| formula | case | method | remark | solute segregation energy to the energetically preferred site from a substitutional site in bulk TiSi<sub>2</sub> (negative if bound) [eV] |
|---|---|---|---|---|
| substitutional Si on Ti sites at the (113) twin boundary of C54-TiSi<sub>2</sub> | one antisite atom per 0.72 nm², with a the shortest axis and c the longest | RPBE | not checked against measurements; the antisite atom relaxes over 1 Å off that site | -2.10 |